Calculated properties

## NiCl2(10-14) surface, ligand transfer Cl* + Hdmae → dmae* + HCl (dmae = 2-dimethylaminoethoxide), which hands dmae to a top Ni atom (originally bonded to 5 Cl), surface unit cell of 1.44 nm²
r²SCAN+rVV10 results
O-Ni distance at the transition state (a bond that the reaction forms): 2.18 Å
H-Cl distance at the transition state (a bond that the reaction forms): 1.49 Å
H-O distance at the transition state (a bond that the reaction breaks): 1.20 Å
Cl-Ni distance at the transition state (a bond that the reaction breaks, shorter of two): 3.24 Å
Cl-Ni distance at the transition state (a bond that the reaction breaks, longer of two): 3.75 Å
lower bound on the transition state's imaginary frequency: 81 cm-1